Calculated properties

Calculations on Nb8 Pt1 Se20 [C2/m, No. 12] with hybrid DFT (HSE06) yield a theoretical band gap of 0.00 eV.